Calculated properties

We ran PBEsol on Cu2ZnCdV2O8 [C2/m] (+4.5% biaxial strain in the (001) plane, other dimensions held) (remark: doubtful) and found that its mean electronic relative permittivity is 6.464 and its long-wavelength refractive index (mean over directions) is 2.542.
We ran AM05 on Zr2PbBaO6 [Imm2] and found that its mean electronic relative permittivity is 5.415 and its long-wavelength refractive index (mean over directions) is 2.327.
We ran PBEsol on PtSr2Se [R-3m] (remark: doubtful) and found that its mean electronic relative permittivity is 8.512, its mean lattice thermal conductivity at 300 K is 2.624 W/(m K), its lattice thermal conductivity across the c axis at 300 K is 2.562 W/(m K), its lattice thermal conductivity along the c axis at 300 K is 2.749 W/(m K), its mean lattice thermal conductivity at 300 K with a single isotope of each element is 2.641 W/(m K) and its long-wavelength refractive index (mean over directions) is 2.918.
When Ba3Sr3P3I2Cl [Cm] is calculated with r2SCAN, the mean electronic relative permittivity is 5.069 and the long-wavelength refractive index (mean over directions) is 2.251.
We ran PBEsol on In2H2I3Br [Fmm2] (remark: doubtful) and found that its mean electronic relative permittivity is 6.668 and its long-wavelength refractive index (mean over directions) is 2.582.
When ordered Mg0.5Hg0.5S [P3m1] is calculated with PBEsol (remark: doubtful), the mean electronic relative permittivity is 6.981 and the long-wavelength refractive index (mean over directions) is 2.642.
When ordered ZnS0.4Te0.6 [I-4m2] is calculated with PBEsol (remark: doubtful), the mean electronic relative permittivity is 8.111, the mean lattice thermal conductivity at 300 K is 8.276 W/(m K), the lattice thermal conductivity across the c axis at 300 K is 9.594 W/(m K), the mean lattice thermal conductivity at 300 K with a single isotope of each element is 8.523 W/(m K) and the long-wavelength refractive index (mean over directions) is 2.848.
When CdLiCsO2 [C2/m] is calculated with N12, the mean electronic relative permittivity is 3.930 and the long-wavelength refractive index (mean over directions) is 1.982.
We ran PBEsol on In2GaAl3As6 [P31m] (remark: doubtful) and found that its mean electronic relative permittivity is 11.42 and its long-wavelength refractive index (mean over directions) is 3.379.
When GaAuO3 [Cmmm] is calculated with PBEsol (remark: doubtful), the mean electronic relative permittivity is 6.939 and the long-wavelength refractive index (mean over directions) is 2.634.
We ran PBEsol on CsRbCa2AsSb [P4mm] and found that its mean electronic relative permittivity is 6.259, its long-wavelength refractive index (mean over directions) is 2.502 and its birefringence (extraordinary less ordinary index) is -0.082.
We ran PBEsol on wurtz-stannite ZnAg2SiS4 ((001) in-plane biaxial strain of +1%) (remark: doubtful) and found that its mean electronic relative permittivity is 6.773 and its long-wavelength refractive index (mean over directions) is 2.603.
When ordered In0.2Al0.8Sb0.2As0.8 [Imm2] ((001)-plane biaxial strain: +1.5%, cell clamped out of plane) is calculated with r2SCAN (remark: doubtful), the mean electronic relative permittivity is 9.559 and the long-wavelength refractive index (mean over directions) is 3.092.
We ran PBEsol on CdCaK2P2 [P-4m2] (remark: doubtful) and found that its mean electronic relative permittivity is 7.105, its mean lattice thermal conductivity at 300 K is 1.892 W/(m K), its lattice thermal conductivity across the c axis at 300 K is 2.209 W/(m K), its lattice thermal conductivity along the c axis at 300 K is 1.257 W/(m K), its mean lattice thermal conductivity at 300 K with a single isotope of each element is 1.908 W/(m K) and its long-wavelength refractive index (mean over directions) is 2.665.
When Ba2H3Br [P-3m1] is calculated with PBEsol, the mean electronic relative permittivity is 4.563, the long-wavelength refractive index (mean over directions) is 2.136 and the birefringence (extraordinary less ordinary index) is -0.121.
When Sr2BiNbO6 [R-3] is calculated with LDA, the mean electronic relative permittivity is 6.053, the long-wavelength refractive index (mean over directions) is 2.460 and the birefringence (extraordinary less ordinary index) is -0.021.